Calculated properties

Crystal & Symmetry & Theory & Remark & Result \\
\hline
trigonal Ni$_3$IrS$_8$ & P$\bar{3}$m1, trigonal & DFT (r2SCAN) & - & magnetic moment per atom 0.00 μB per atom \\
monoclinic Li$_4$Cu$_2$SbAsS$_8$(20$\bar{1}$) & Cm, monoclinic & DFT (r2SCAN) & perhaps lowered by a distortion & specific surface energy 0.29 J m-2 \\
CrB-type ThRh & - & DFT (r2SCAN) & - & current spin polarisation (positive for majority spin) 0.00 %; smallest principal value of the plasma frequency tensor 4.49 eV; intraband plasma frequency maximised over crystal directions 6.16 eV; electron mean free path–resistivity product λρ_0 11.6 10⁻¹⁶ Ω m²; minimum ρλ over the transport axes 9.1 10⁻¹⁶ Ω m²; ρλ figure of merit along the least favorable axis 16.7 10⁻¹⁶ Ω m² \\
hexagonal AlW$_3$N$_6$(10$\bar{1}$3) & P6$_3$/mcm, hexagonal & DFT (r2SCAN) & - & specific surface energy 1.12 J m-2 \\
Sc3AlO6 & R-3 & DFT (r2SCAN) & - & ρ$_{calc}$ 3.90 g cm⁻³; energy above the convex hull of competing phases -1 meV/atom; cohesive energy of the solid 6.98 eV atom⁻¹ \\
Mg7FeO8 & Fm-3m & r2SCAN+U & - & ρ$_{calc}$ 3.90 g cm⁻³; energy above the convex hull of competing phases 9 meV/atom \\
orthorhombic LaMg$_2$Ru(010) & Cmcm, orthorhombic & DFT (r2SCAN) & - & vacuum work function 2.61 eV \\
monoclinic CuRhP$_2$O$_7$ & P2$_1$, monoclinic & r2SCAN+rVV10 & - & B$_0$ 84 GPa \\
monoclinic Cs$_2$Rb$_2$Ge$_4$Ta$_2$O$_{15}$ & C2, monoclinic & DFT (PBEsol) & - & magnetic moment per atom 0.00 μB per atom \\
tetragonal Ni$_5$SbTe$_2$ & I4/mmm, tetragonal & r2SCAN+rVV10 & - & cell volume per atom 16.9 Å³/atom \\
hexagonal TaS & P$\bar{6}$m2, hexagonal & DFT (PBEsol) & - & magnetic moment per atom 0.00 μB per atom \\
orthorhombic RbBr$_3$ & Pnma, orthorhombic & hybrid DFT (HSE06) & - & calculated band-gap energy 3.25 eV \\
tetragonal AgAu$_2$TaTe$_4$ & P$\bar{4}$2m, tetragonal & r2SCAN+rVV10 & - & cell volume per atom 30.6 Å³/atom \\
cubic ZrCoSn & F$\bar{4}$3m, cubic & DFT (r2SCAN) & - & ρ$_{calc}$ 7.65 g cm⁻³; energy above the convex hull of competing phases 38 meV/atom; cohesive energy of the solid 4.98 eV atom⁻¹; N(E$_F$) 1.01 per eV per atom \\
TlBO3 & Pnma & DFT (r2SCAN) & - & electronic part of the relative permittivity at the r²SCAN level 4.34 \\
cubic Sr$_4$Al$_6$O$_{13}$ & I$\bar{4}$3m, cubic & hybrid DFT (HSE06) & - & calculated band-gap energy 4.89 eV \\